Calculated properties

MnTiV4O14 (P-3, no. 147) / r2SCAN+U / enthalpy of formation: -2.38 eV/atom
ordered Mg0.5Zn0.5O (110) (I-42d, no. 122) / r2SCAN meta-GGA / valence band maximum below the vacuum level: 5.77 eV
Hf3Ta3Sn2C4 (P-3m1, no. 164) / r2SCAN meta-GGA / enthalpy of formation: -0.71 eV/atom
B2AsP (I-42d, no. 122), H_i / the study of a defect in HSE06 (with r2SCAN's lattice and size correction) / donor ionisation energy E_C − E_D calculated with HSE06: 0.81 eV / E_A − E_VBM of the defect (HSE06): 1.05 eV / deepest defect transition level measured from the nearer of the VBM and CBM (HSE06): 0.81 eV / E_f(H_i⁺, E_F = E_VBM) from HSE06 referenced to H2(g): 2.34 eV
TiGeSb (P4/nmm, no. 129) / r2SCAN meta-GGA / bulk elastic modulus: 107 GPa
Ni7RhAs7Se8S (P1) / r2SCAN meta-GGA / bulk elastic modulus: 99 GPa
CsSc2PaS4 (R-3m), (0001) surface / r2SCAN meta-GGA / vacuum work function: 1.87 eV
Ta3TeBr7 (P3m1, no. 156) / the study of doping limits (r2SCAN+rVV10, against HSE06's band edges) / p-type doping limit above the VBM: -0.15 eV / n-type pinning energy below the CBM: -0.01 eV
Sc2Zr2N3 (001) (C2/m, no. 12) / r2SCAN meta-GGA / vacuum work function: 3.50 eV
B3 BeTe / r2SCAN meta-GGA / mean atomic volume: 22.6 A^3/atom
Mn(AsF6)2 (R-3, no. 148) / r2SCAN+U+rVV10 / enthalpy of formation: -2.43 eV/atom
MoOsB2 (Imm2) / DFT (PBEsol) / mean atomic volume: 10.6 A^3/atom
Ca5Si2N6 (10-1) (C2/m, no. 12) / r2SCAN meta-GGA (remark: perhaps lowered by a distortion) / surface energy: 1.12 J/m²
Ba2Gd5Bi2Te5 (I4/mmm, no. 139) / r2SCAN meta-GGA / bulk elastic modulus: 47 GPa
(NH4)2ThW6(S2)6S2Cl14 (R-3, no. 148) / HSE06+D3 / computed VBM–CBM gap: 3.27 eV
Ta4Ni20Po3TeSe4 (Amm2) / r2SCAN+rVV10 / computed VBM–CBM gap: 0.00 eV